Computed values

| Compound | Case | Functional | Remark | Result |
|---|---|---|---|---|
| aluminium nitride (AlN) | Ca–Zn complex (Ca_Al–Zn_Al), charge +1, spin 3/2, about Cs symmetry, nucleus: Al with 4 N at 1.86 to 1.89 Å, 3.97 Å from the atom with the most spin, mean of 2 alike | HSE06 | a state with opposed spins is lower; the ground state is unsure | quadrupole coupling eQVzz/h of ²⁷Al -3.31 MHz; field-gradient asymmetry η 0.76; net spin on the atom (in its Voronoi cell) -0.002 electrons; net s spin on the atom (in its PAW sphere) -0.003 electrons; net p spin on the atom (in its PAW sphere) -0.006 electrons; net d spin on the atom (in its PAW sphere) 0.004 electrons |
| amorphous SiO2 film surface carrying 4.1 fluorine atoms per nm² | etch step (*O)SiF3 + CF3(g) → *O• + SiF3(CF3)(g) (CF3• breaking the last Si-O back bond, from the Si side; once the site has reacted with 1 HF), initial first coordination shell of one Si: F at 1.56, 1.56, 1.57 Å and O at 1.60 Å, in-plane cell area 1.45 nm² | r2SCAN+rVV10 | one patch of a glass that a learned potential made; one site of one small amorphous model; the surface is metastable, as it has a lower form | Bader charge of the reacting O atom at the transition state -1.00 e; Bader charge of the reacting Si atom at the transition state 3.27 e; Bader charge of the reacting C atom at the transition state 1.33 e |
| a bilayer of ZrSSe (Se-Zr-S from the bottom) on ZrSe2 sliding from AbC AcB to AbC BaC stacking | sites lettered from the bottom, anions in capitals, strained to a common lattice | LDA | not checked against measurements; rough, as the gap is nearly or fully closed | change in the electrostatic potential step (vacuum above minus below) -248.6 mV; switchable 2D polarization (half the magnitude of the change in the vertical dipole per area) 1.101 pC/m; sliding barrier (out of AbC AcB stacking) 14.93 meV per unit cell; sliding barrier per area (out of AbC AcB stacking) 1.271 meV/Å²; sliding barrier (out of AbC BaC stacking) 11.22 meV per unit cell; peak interlayer shear stress (out of AbC AcB stacking) 290 MPa |
| 3C-SiC (F-43m) with Zn on 3.12% of the C sites (1.5×10²¹ cm⁻³) | periodic array of neutral dopants, at the undoped r2SCAN lattice, no spin-orbit coupling | r2SCAN | not checked against measurements; the valence band edge is ill-defined | calculated mean energy of the second-lowest majority-spin impurity band in the gap (above the valence band edge) 1.24 eV; calculated bottom of the second-lowest majority-spin impurity band in the gap (above the valence band edge) 1.11 eV; calculated top of the second-lowest majority-spin impurity band in the gap (above the valence band edge) 1.43 eV; filling of the second-lowest majority-spin impurity band in the gap 100 %; share on Zn of the second-lowest majority-spin impurity band in the gap 27 %; share on Zn's neighbors of the second-lowest majority-spin impurity band in the gap 27 % |